Task: estimate the HSE06 result for ZrSnPtSe₅S (Cm, #8) (remark: doubtful: it includes the strain energy of another functional's geometry).
Answer: mixing enthalpy with respect to Cm ZrSnPtS₆ and Cm ZrSnPtSe₆ 5.545 meV/atom